DFT results

| crystal | symmetry | case | functional | distance between the In-P neighbours that the load stretches most (at 12.5% tensile strain) [Å] | distance between the In-P neighbours that the load stretches most (at 15% tensile strain) [Å] | distance between the In-P neighbours that the load stretches most (at 16.2% tensile strain) [Å] | distance between the In-P neighbours that the load stretches most (at 17.5% tensile strain) [Å] |
|---|---|---|---|---|---|---|---|
| InP | F-43m | ordered alloy with C on 1 of 8 P sites, neutral In8P7C cell of symmetry F-43m, in tension along [111], other stresses relaxed | r²SCAN | 2.870 | 3.038 | 3.159 | 3.342 |